| Crystal | Space group | Case | Functional | E_PBE − E_PBE(lower structure in the trial's report) [meV/atom] |
|---|---|---|---|---|
| RhTe | P63/mmc | compare: structure | PBE against the same structure | 54 |
| CsCl-type LiAg | - | compare: structure | PBE against the same structure | 1 |